Within r2SCAN+rVV10, orthorhombic K$_6$MgAu$_8$ (#71) is found to have a width of the hyperbolic range of photon energy of 0.98 eV, a chroma C* of 6, a lightness L* of 72, a redness a* of -4, a yellowness b* of -5 and a least plasma energy over polarisations of 2.51 eV.
Ti4CN3 (R-3m) was studied in r²SCAN, where its width of the hyperbolic range of photon energy equals 0.00 eV, its chroma C* equals 13, its lightness L* equals 61, its redness a* equals 13, its yellowness b* equals 3 and its least plasma energy over polarisations equals 5.56 eV.
monoclinic Lu$_2$Sc$_4$SiS$_5$ (#12) was studied in r²SCAN, where its width of the hyperbolic range of photon energy equals 0.00 eV, its chroma C* equals 14, its lightness L* equals 53, its redness a* equals -5, its yellowness b* equals -13 and its least plasma energy over polarisations equals 4.39 eV.
CsGe2I6 (Fm-3m) was studied in r²SCAN, where its width of the hyperbolic range of photon energy equals 0.00 eV, its chroma C* equals 10, its lightness L* equals 70, its redness a* equals -9, its yellowness b* equals 3 and its least plasma energy over polarisations equals 2.32 eV.
cubic Li$_4$ScZn$_{12}$Al$_{12}$ (#217) was studied in r²SCAN, where its width of the hyperbolic range of photon energy equals 0.00 eV, its chroma C* equals 1, its lightness L* equals 89, its redness a* equals -1, its yellowness b* equals 0.0 and its least plasma energy over polarisations equals 3.86 eV.
Within r²SCAN, cubic Laves phase MgCu$_2$ is found to have a width of the hyperbolic range of photon energy of 0.00 eV, a chroma C* of 10, a lightness L* of 90, a redness a* of -2, a yellowness b* of 10 and a least plasma energy over polarisations of 7.70 eV.
rhombohedral Ti$_2$CN (#166) was studied in r²SCAN, where its width of the hyperbolic range of photon energy equals 0.00 eV, its chroma C* equals 8, its lightness L* equals 61, its redness a* equals 1, its yellowness b* equals -8 and its least plasma energy over polarisations equals 6.14 eV.
NbSe5 (Cmcm) was studied in r²SCAN, where its width of the hyperbolic range of photon energy equals 0.06 eV, its chroma C* equals 8, its lightness L* equals 67, its redness a* equals 1, its yellowness b* equals 8 and its least plasma energy over polarisations equals 0.78 eV.